Rh_3/m-WO$_3$(001) (clean surface), lowest-energy structure found, unreacted with the surface | r2SCAN+rVV10 (remark: this method missed its lab check; an atom lies within the surface; the flat form isn't level) | energy to detach one atom as an isolated adatom: 0.25 eV
bare (111)-oriented iridium surface, ordered monolayer of the alcohol C12H26O (R-OH → RO* + ½ H2, R = dodecyl) | BEEF-vdW on rev-vdW-DF2 geometries (remark: not checked against measurements; a thicker slab probably binds a little more strongly; a small difference, which magnifies errors) | reaction energy per added molecule (on going from 3.93 to 4.49 per nm², negative if favourable): -0.9 eV | reaction energy per added molecule (on going from 4.49 to 5.24 per nm², negative if favourable): -1.6 eV
argutite (GeO$_2$), Sb$_{Ge}$-Ga$_{Ge}$ pair, most stable geometry for each charge state | HSE06 (remark: not checked against measurements) | relaxation volume (charge 0): 9.0 Å³ | slope of the formation energy with tensile biaxial strain in the (001) plane (charge 0): -143 meV/% | slope of the formation energy with tensile strain under uniaxial stress along [100] (charge 0): -39 meV/%
beta-N$_4$Si$_3$ [P6$_3$/m, no. 176], Ag$_{Si}$ defect, charge -2, spin 1/2, about Cs symmetry, nucleus: N with 2 Si at 1.66 to 1.67 Å and 1 Ag at 2.04 Å, 2.04 Å from the atom with the most spin | HSE06 | isotropic ¹⁴N hyperfine coupling a: 45.5 MHz | axial ¹⁴N hyperfine coupling b (A∥ = a + 2b): 15.2 MHz | quadrupole coupling eQVzz/h of ¹⁴N: -3.02 MHz | field-gradient asymmetry η: 0.71 | net spin on the atom (in its Voronoi cell): 0.298 electrons | net s spin on the atom (in its PAW sphere): 0.019 electrons
4H-SiC(0001), with one H on each top Si atom, etch step (*C)Si(OH)3 + H2O(g) → *CH + Si(OH)4(g) (H2O breaking the last Si-C back bond; once the site has reacted with 2 H2O), 0.98 nm² cell | r2SCAN+rVV10 (remark: not checked against measurements; may include the relief of strain in an etched pit; on the hexagonally stacked one of this polytype's two terraces) | reaction energy (from the separated reactants to the separated products): -2.89 eV | reaction energy (from the separated reactants to the adsorbed products, before desorption): -3.44 eV | desorption energy of the gaseous product: 0.55 eV
gaseous AuI, name: gold monoiodide | binary-encounter-Bethe (BEB) theory on G0W0 levels//ωB97X-D3(BJ) (remark: not checked against measurements) | electron-impact ionization rate coefficient (Maxwellian electrons, kT = 2 eV): 7e-16 m³/s | electron-impact ionization rate coefficient (Maxwellian electrons, kT = 3 eV): 4.7e-15 m³/s | electron-impact ionization rate coefficient (Maxwellian electrons, kT = 5 eV): 2.5e-14 m³/s | electron-impact ionization rate coefficient (Maxwellian electrons, kT = 10 eV): 1.1e-13 m³/s
otherwise clean AlN(10-10), reaction N2H4(g) + H* → N2H3* + H2(g) (exchange with a surface group; the molecule's H atom bonds to the surface group's H atom, and the rest of the molecule stays on the surface) at a surface Al atom, 1.23 nm² cell | r2SCAN+rVV10 (remark: not checked against measurements; a higher saddle may lie on the way; the barrier may be largely the molecule's release from another site; the saddle covers only a later part of the step; the saddle may be that of another motion) | activation barrier (from the adsorbed state): 1.63 eV | transition-state energy (relative to the separated reactants): -1.21 eV | overall barrier (largest rise from any state to a later one, desorption included): 1.88 eV
Mo [Im-3m], randomly placed Re atoms on Mo sites, 6.0 per 100 lattice sites, atoms at rest, averaged over directions | PBEsol + Kubo-Greenwood (remark: spin-orbit coupling, which is left out, would probably raise it) | residual resistivity: 1.2 μΩ cm | residual resistivity per defect concentration: 0.20 μΩ cm per % of sites
chlorine-terminated Si(110) surface, neutral N atom on Si's site, 1.25 nm² simulation cell | r2SCAN+rVV10 (remark: includes a rearrangement of the surface; includes the strain of a crowded layer) | mean length of the N atom's bonds to the host (in the second atomic layer): 1.99 Å | mean length of the N atom's bonds to the host (in the third atomic layer): 2.00 Å | mean length of the N atom's bonds to the host (in the fourth atomic layer): 1.85 Å
baddeleyite (O$_2$Zr), Cd$_{Zr}$ defect, charge -1, spin 1/2, about C1 symmetry, nucleus: Zr with 7 O at 2.10 to 2.17 Å, 2.1 Å from the atom with the most spin | DD-PBE0 on HSE06 geometries (remark: this charge is never the stable one; the isotropic part lacks core polarization) | axial ⁹¹Zr hyperfine coupling b (A∥ = a + 2b): -0.40 MHz
the reaction Zr(MeCp)2* + H* → Zr(MeCp)* + MeCpH* on Si-terminated ZrSi2(021) (axes c < a < b), MeCpH: 1-methylcyclopentadiene | rev-vdW-DF2 (remark: the saddle is only one stage's, and another may be higher; DFT didn't follow the whole path) | Zr-C distance in the transition state (breaking bond): 2.58 Å | C-H distance in the transition state (forming bond): 1.40 Å | magnitude of the transition state's imaginary frequency (rigid slab): 1030 cm-1 | net Bader charge on the adsorbate in the transition state: 0.68 e | zero-point correction to the forward barrier: -0.10 eV
thermal ALD of Mo2N on Mo/N-terminated β-Mo2N(001) from MoH2Cp2, then (CH3)2NNH2, doses: 10 Pa for 2 s then 100 Pa for 10 s, with 5 s purges | a mean-field microkinetic model on r2SCAN+rVV10//rev-vdW-DF2 (worse than guessing on published processes) (remark: this model missed its lab check; the model lacks some of a nitride's states, so a lack of growth may be false; the precursor already loosens a ligand as it lands; the model has no sink for the precursor's carbon, so any that stays limits growth; no growth of Mo2N, with solid C favoured; that may be false, as this functional puts deposition too far uphill) | net Mo growth per cycle (400 °C): 0.00 atoms/nm² | net N growth per cycle (400 °C): 0.00 atoms/nm²
single Al adatom on Si(100)-(2×1), with one OH and one H on each dimer, and every OH on the same side of the row | r2SCAN+rVV10 (remark: may depend on the cell and k-mesh) | distance to the nearest O atom (at the easiest hop's saddle): 2.06 Å | height above the clean surface's outermost atom (at the easiest hop's saddle): -1.77 Å | Bader charge (at the easiest hop's saddle): 0.90 e | magnitude of its Hirshfeld spin moment (at the easiest hop's saddle): 0.00 μB
HfO2 [Pca21], Al on Hf's site next to F on O's site, charge +1, spin 1/2, on the O site with 3 Hf at a mean 2.10 Å, about C1 symmetry, nucleus: F with 2 Hf at 2.10 to 2.24 Å and 1 Al at 2.32 Å, part of the defect, 2.92 Å from the atom with the most spin | DD-PBE0 on HSE06 geometries (remark: a lower, rearranged state exists; the electron may be partly the host's own) | isotropic ¹⁹F hyperfine coupling a: -8.09 MHz | axial ¹⁹F hyperfine coupling b (A∥ = a + 2b): 1.74 MHz | net spin on the atom (in its Voronoi cell): -0.002 electrons
CuAu-I ordered In$_{0.5}$Ga$_{0.5}$As [P$\bar{4}$m2, no. 115], V$_{As}$-Be$_{Ga}$ pair, In and Ga in alternate (001) planes (the real alloy is mostly random), charge +2, atom: Be with 3 As at 2.21 to 2.23 Å, part of the defect | r2SCAN ΔSCF (remark: such values missed their lab check, which had only other elements; one k-point can split like atoms by about 0.3 eV) | core-level Be 1s binding-energy shift (relative to Be on Ga's site at charge -1): 0.87 eV
amorphous oxide of Ga and Zn in the atomic ratio 1:2, O atom (bonded to 1 Ga and 2 Zn at 1.82 to 1.96 Å), quenched structure 4, no defects | LAK on r2SCAN geometries (remark: such values missed their lab check; a learned potential made the glass) | quadrupole coupling C_Q of ¹⁷O: 4.60 MHz
Si dangling bond back-bonded to three Si atoms near the HfSiO$_4$/Si(001) interface, 0.5 Å into the Si from interface 2, the lower (001) face of Si against HfSiO4, total charge 0, reaction: Si-Cl + H2O → Si-OH + HCl | RPBE (remark: one path at one site in one model; not checked against measurements) | energy of the initial state relative to the neutral passivated site alone and H2O in the gas: 0.20 eV | energy of the final state relative to the neutral passivated site alone and H2O in the gas: 1.38 eV
gas-phase addition MoO$_2$(acac)2 + HI -> MoO(acac)2(OH)I, where acac is acetylacetonate, acac: acetylacetonate | transition-state theory with Eckart tunneling on ωB97M-V//ωB97X-D3(BJ) (remark: not checked against measurements; may be far slower at low pressure) | log10 of the reaction probability per collision (100 °C, high-pressure limit): -13.6 | log10 of the reaction probability per collision (200 °C, high-pressure limit): -11.8 | log10 of the reaction probability per collision (300 °C, high-pressure limit): -10.6 | log10 of the reaction probability per collision (400 °C, high-pressure limit): -9.7
ordered Hf$_{0.5}$Zr$_{0.5}$O$_2$ [Pc, no. 7], H$_{i}$-Ta$_{Hf}$ pair, N↑ − N↓ equivalent to 0 μB at q = 0 and 1 μB at q = -1, higher-lying local minimum at q = -1 | HSE06 (remark: the host also self-traps holes; such values missed their lab check) | emission width at 0 K (hole capture at charge -1): 0.54 eV
Q³ α-cristobalite SiO$_2$(101) surface (4.9 SiOH nm⁻²), band of the C-C stretch of CH3 bonded to C (mixed with the rock of CH3 bonded to C; skeletal bend at C bonded to three C and N; the highest in wavenumber of 3 such; 4 modes per cell) at the reacting site after the step O-H* + Mo(NtBu)2(NMe2)2 → O-Mo(NtBu)2(NMe2)* + HNMe2, slab model with a cell area of 1.6 nm² | r2SCAN+rVV10 (remark: the product may have lower forms) | mean length of the stretching bonds: 1.531 Å | Cartesian force constant between the bond's two atoms (along the bond): 16.0 eV/Å² | share of the named motion in the band: 51 %
2H-MoTe2 [P63/mmc], Er on Mo's site | HSE06 (remark: not checked against measurements) | highest stable charge: 0.00 e
a shorted capacitor of wurtzite Al0.67Sc0.33N (0001) on Pt(111) and under Pd(111), 8 cation planes thick, ordered alloy with zigzag chains of the rarer cation, fcc Pt and fcc Pd strained to fit the film, abrupt single-domain model, polarized toward the top interface, at the interface that the polarization points toward | r2SCAN+rVV10 (remark: not checked against measurements) | areal density of contacts from the film's Al to the electrode's Pd: 14.5 per nm² | shortest length of contacts from the film's Al to the electrode's Pd: 2.50 Å | mean length of contacts from the film's Al to the electrode's Pd: 2.65 Å | areal density of contacts from the film's Sc to the electrode's Pd: 14.5 per nm² | shortest length of contacts from the film's Sc to the electrode's Pd: 2.53 Å | mean length of contacts from the film's Sc to the electrode's Pd: 3.09 Å
gas-phase ligand exchange via proton transfer RhCl(PF3)2 + (CH3)3CNH2 → Rh((CH3)3CNH)(PF3)2 + HCl | PW6B95-D3(BJ)//ωB97X-D3(BJ) (remark: the same calculation in ωB97M-V missed its lab check on transition metals' reaction enthalpies) | reaction enthalpy at 298 K: 68.7 kJ/mol
amorphous oxide of In and Zn in the atomic ratio 1:2, O atom (neighbours Zn at 1.97 Å (which has 4 O), In at 2.08 Å (4 O), In at 2.16 Å (5 O), In at 2.55 Å (6 O); 3.02 Å from the defect) at interstitial H (charge -1; as H on metal; nearest metals Zn at 1.7 Å, In at 2.0 Å, Zn at 2.7 Å, In at 2.8 Å and Zn at 2.9 Å) | r2SCAN ΔSCF (remark: not checked against measurements; a learned potential made the glass; usually not the lowest form at this charge; includes a lasting rearrangement of the glass; without the cell's charged background, about 0.2 eV higher per unit of positive charge) | core-level O 1s binding-energy shift (relative to its element's mean in the defect-free film): 0.46 eV
a free-standing (100) film of 6 cation layers cut from β (C2/m) Ga2O3, indexed on a 12.2 × 3.0 × 5.8 Å cell, 2×1 cell, bare, doped with 2 Zn for Ga and 1 O vacancy per 35 Å² cell, dopants in the outermost cation layer | PBEsol on r2SCAN+rVV10 geometries (remark: not checked against measurements) | solution energy (taking up wurtzite ZnO and giving off β-Ga2O3): 0.393 eV per Zn | change on doping in the vacuum-level step (face near the dopants minus far face): -0.28 eV
a rearranged form of fluorinated α-Al2O3(1-102), with terminal F and bridging F, after adsorbing 4.9 HF per nm², 1.22 nm² cell | RPBE//r2SCAN+rVV10 (remark: a rebuilt layer, which a real surface needn't reach) | shift of the vacuum level from the unmodified surface (against the potential deep in the slab): 0.15 eV
surfaceward diffusion of B at C49-TiSi$_2$(021) (Si termination), axes a < c < b, 1.2 B atoms/nm², from its most stable site 2.37 to 4.73 Å deep to that up to 2.37 Å deep | r2SCAN+rVV10 + harmonic transition-state theory on rescaled rev-vdW-DF2 geometries and vibrations (remark: not checked against measurements; the real surface would probably be partly covered by its own adatoms; a host atom moved far off its site; the saddle leads to a state with a displaced host atom) | log10 of the rate constant in s⁻¹ (200 °C): -1.2 | log10 of the rate constant in s⁻¹ (300 °C): 1.3 | log10 of the rate constant in s⁻¹ (400 °C): 3.0
substitutional Cu on the Ni site at the Σ5(210)[001] symmetric tilt grain boundary of CsCl-type NiAl, GB solute coverage = 2.73 atoms nm⁻² | r2SCAN | shortest Cu-Ni distance: 2.46 Å | shortest Cu-Al distance: 2.46 Å | Bader charge of the Cu solute: -1.11 e | expansion normal to the boundary, relative to the clean one: 0.03 Å
Hf$_{0.5}$Zr$_{0.5}$O$_2$ (polar orthorhombic Pca2₁) doped with Gd on 12.5% of the cation sublattice and charge-balanced by vacancies on 3.12% of O sites, Hf$_{14}$Zr$_{14}$Gd$_4$O$_{62}$ SQS supercell, one configuration, matched to the polar phase's (001) plane at -2% biaxial strain, own lowest-energy orientation | HSE06 on r2SCAN+rVV10 geometries (remark: not checked against measurements; 4f levels left out) | calculated band gap (counting any defect levels): 5.31 eV
HCHO* → CH$_2$* + O* on ethylbenzene-precovered Ru(0001) (1.3 molecules/nm²), 1.59 nm² cell, PhEt: ethylbenzene | RPBE//rev-vdW-DF2 | activation barrier from the adsorbed reactant: 0.87 eV | reverse activation barrier from the separately adsorbed products: 1.94 eV
diamond(111) with one H on each top C atom, etch step (*C)3CH + H(g) → (*C)2CH2 + *C• (H• breaking the C-C back bond), lateral cell size: 0.88 nm² | HSE06-D3(BJ)//r2SCAN+rVV10 with a CCSD(T) cluster correction (remark: this method missed its lab check on barriers; a lower path may exist; semilocal DFT tends to lower or remove radicals' barriers) | activation barrier (from the adsorbed state): 2.32 eV | transition-state energy (relative to the separated reactants): 2.36 eV | reverse barrier: 0.64 eV | overall barrier (largest rise from any state to a later one): 2.36 eV
amorphous Ta2O5 between TiN(001) electrodes with 5.2 more O per nm², Ti atom (bonded to 1 O at 1.80 Å and 4 N at 1.98 to 2.28 Å; 2.3 Å from the defect's centre; in the electrode's outer plane) at an N vacancy (in the electrode's outer plane) in a stack | PBEsol ΔSCF on r2SCAN geometries (remark: atoms' shifts narrowly missed their lab check; one small model of the interface) | core-level Ti 2p binding-energy shift (relative to the same atom without the defect): -0.27 eV | initial-state part of the Ti 2p shift (relative to the same atom without the defect): -0.31 eV | final-state (screening) part of the Ti 2p shift (relative to the same atom without the defect): 0.04 eV